CeAm2TaO6 in P21/c by r²SCAN+U -> tantalum electric field gradient (Vzz) -6.31 ×10²¹ V/m², asymmetry parameter of the electric field gradient at Ta 0.67, Ta NQCC (absolute value) 484 MHz, highest-frequency Ta NQR line 98.7 MHz
tetragonal La₂MgRh₄Bi₃ in P4̄m2, No. 115 by r²SCAN -> lanthanum electric field gradient (Vzz) 4.45 ×10²¹ V/m², asymmetry parameter of the electric field gradient at La 0.05, La NQCC (absolute value) 22.2 MHz, highest-frequency La NQR line 4.75 MHz, magnesium electric field gradient (Vzz) -0.17 ×10²¹ V/m², asymmetry parameter of the electric field gradient at Mg 0.00
monoclinic In₅Sn₂Bi₅ in C2/m, No. 12 by r²SCAN+rVV10 -> tin electric field gradient (Vzz) -4.59 ×10²¹ V/m², asymmetry parameter of the electric field gradient at Sn 0.57
KMnCrCl6 in P-31c by r²SCAN+U+rVV10 -> potassium electric field gradient (Vzz) -1.15 ×10²¹ V/m², asymmetry parameter of the electric field gradient at K 0.00, K NQCC (absolute value) 1.67 MHz, highest-frequency K NQR line 0.835 MHz, manganese electric field gradient (Vzz) 0.86 ×10²¹ V/m², asymmetry parameter of the electric field gradient at Mn 0.00